Computed values

crystal  symmetry  method  calculated monolayer energy gap [eV]
Ba₃Ir  Cmmm, #65  r²SCAN+rVV10  0.00